Computed values

According to rev-vdW-DF2, the reaction Hf(cyclo[CCHCHCHCH])Cp(NH)Cl* → Hf(cyclo[CCHCHCHCH])CpCl* + NH* on Hf/N-terminated HfN(100) has a length of the breaking Hf-N bond in the transition state of 3.64 angstrom, a magnitude of the TS imaginary frequency with the slab atoms held fixed of 138 cm⁻¹, a net Bader charge of the adsorbate at the transition state of -1.80 e and a ZPE difference between transition state and initial state of -0.06 eV.